Calculated properties

rhombohedral CCaN₂ (R3̄m) by DFT (PBEsol) → c33 212.7 GPa, c44 6.93 GPa, Hill-averaged Poisson ratio 0.378
tetragonal B₂NP (P4̄m2), ε_[001] = +1.5%, uniaxial by DFT (PBEsol) → calculated bandgap energy 0.35 eV